Computed values

crystal  symmetry  method  result
ordered MnCoPdGa₀.₅Al₀.₅  P4̄m2, no. 115  AM05  average DOS within approximately ±0.2 eV of the Fermi level 0.413 states/eV per atom; spin polarisation in the vicinity of the Fermi level 5.48 %; max. atomic spin moment m_s 3.472 μB
ordered AgIn₀.₅Ga₀.₅S₂  I4̄2m, no. 121  GW (G0W0 from r²SCAN)  computed direct band gap 1.473 eV